1. monoclinic ScAu8Ag2 (space group C2/m, #12): DFT (r2SCAN) theoretical VBM–CBM gap 0.0 eV
2. rhombohedral Ir4BiSb3Se4 (space group R3, #146): DFT (PBEsol) theoretical VBM–CBM gap 0.8 eV
3. orthorhombic W2C3 (space group Imm2, #44): revTPSS theoretical VBM–CBM gap 0.0 eV
4. trigonal Sr3Bi2 (space group P-3m1, #164), (11-20) surface, 14.1-Å-thick slab: WC (remark: doubtful: the gap is so narrow that the bands may be crossed or inverted) theoretical VBM–CBM gap 0.1 eV
5. orthorhombic SrAu2SnS4 (space group I222, #23), (100) surface, 9.7-Å-thick slab: hybrid DFT (HSE06) theoretical VBM–CBM gap 2.5 eV
6. orthorhombic Hf3CoGe2 (space group Pnma, #62): optB88-vdW theoretical VBM–CBM gap 0.0 eV
7. orthorhombic Pb5S3SeTe (space group Imm2, #44): r²SCAN+rVV10+SOC theoretical VBM–CBM gap 0.0 eV
8. monoclinic Na5AuBr2Cl2 (space group C2/m, #12): SCAN theoretical VBM–CBM gap 3.4 eV
9. monoclinic TlNbOBr4 (space group C2, #5), ultrathin sheet, 1-layer: optB88-vdW theoretical VBM–CBM gap 1.2 eV
10. tetragonal Hg3ZnSe4 (space group I-42m, #121), (100) surface, 15.0-Å-thick slab: GAM theoretical VBM–CBM gap 0.4 eV
11. monoclinic CoPt3CuNi3 (space group C2, #5): hybrid DFT (HSE06) theoretical VBM–CBM gap 0.0 eV
12. BaPdS2, (110)-oriented film, approximately 11 Å thick: HSEsol theoretical VBM–CBM gap 1.5 eV
13. monoclinic Cu2HfSe3 (space group P21/m, #11), ultrathin sheet, 2-layer: HLE17 theoretical VBM–CBM gap 0.8 eV
14. tetragonal RbNaS (space group P4/nmm, #129): sX-LDA theoretical VBM–CBM gap 2.7 eV
15. YSc2Hf3Ir6 (space group Immm): DFT (r2SCAN) theoretical VBM–CBM gap 0.0 eV
16. tetragonal MgPt2Ni (space group I4/mmm, #139): hybrid DFT (HSE06) theoretical VBM–CBM gap 0.0 eV
17. tetragonal MgSeO4 (space group I-4, #82), (100) surface, 8.1-Å-thick slab: DFT (r2SCAN) theoretical VBM–CBM gap 4.8 eV
18. Ti2WCo3Al3 (space group Amm2): DFT (r2SCAN) theoretical VBM–CBM gap 0.0 eV
19. orthorhombic TaNb2Mo3 (space group Cmmm, #65): hybrid DFT (HSE06) theoretical VBM–CBM gap 0.0 eV
20. tetragonal BaZnBiSb (space group I4/mmm, #139): hybrid DFT (HSE06) theoretical VBM–CBM gap 0.0 eV
21. cubic Fr2NbBr6 (space group Fm-3m, #225), (110) surface, 15.2-Å-thick slab: hybrid DFT (HSE06) theoretical VBM–CBM gap 0.0 eV
22. rhombohedral CaMgP2Se6 (space group R3, #146), ultrathin sheet, 1-layer: HSE06+D3 theoretical VBM–CBM gap 3.2 eV
23. HfZr2S2Te2Se2 (space group Cm): HSE06+D3(BJ) theoretical VBM–CBM gap 0.0 eV
24. L12 TaRh3, (111) surface, 17.8-Å-thick slab: hybrid DFT (HSE06) theoretical VBM–CBM gap 0.0 eV